Al₂PAs in R3m, No. 160
functional: PBEsol
remark: doubtful: it relaxed to a cell whose proportions differ from the given one's by over 8%
hole effective mass m_h* harmonically averaged over directions: 0.283 m_0
Voigt–Reuss–Hill shear modulus: 42.47 GPa
Hill-averaged Young's modulus: 108.1 GPa
single-crystal elastic constant C11: 144.2 GPa
single-crystal elastic constant C12: 51.23 GPa